DFT results

Crystal  Space group  Case  Method  Remark  Mean electron effective mass [m_e]
ZnNa₂SiSe₄  I4̄, No. 82  -  DFT-PBEsol  -  0.21
C₁₂H₁₂N₂Te₂  P1̄, No. 2  pressurized to 1 GPa  HSE06+D3(BJ)  doubtful: the cell isn't fully relaxed  0.98